{"formula": "Si(100)-(2×1):H with one H on each dimer atom", "case": "etch step (*Si)2Si(OH)2 + H2O(g) → (*Si)Si(OH)3 + *SiH (H2O breaking the Si-Si back bond; once the site has reacted with 1 H2O), surface unit cell of 1.18 nm²", "xc": "ωB97M-V//r2SCAN+rVV10 with a CCSD(T) cluster correction", "remark": "r2SCAN+rVV10 missed its lab check on barriers", "forward activation barrier starting from the adsorbed reactant [eV]": 1.52, "TS energy relative to separated reactants [eV]": 1.07, "energy barrier for the back reaction [eV]": 1.98}
{"formula": "amorphous SiO2 film surface with an areal OH density of 4.1/nm²", "case": "reaction O-H* + Hf(MeCp)2Me(OMe) → O-Hf(MeCp)2Me* + MeOH (Hf(MeCp)2Me(OMe) = methoxo(methyl)bis(methylcyclopentadienyl)hafnium), 1.45 nm² surface unit cell", "xc": "rev-vdW-DF2//r2SCAN+rVV10", "remark": "r2SCAN+rVV10 missed its lab check on barriers; one patch of a glass that a learned potential made; the reference surface relaxed to a lower form; the slab has a lower form", "ETS − EIS, with the adsorbed state as initial state (IS) [eV]": 0.72, "TS energy relative to separated reactants [eV]": -0.73}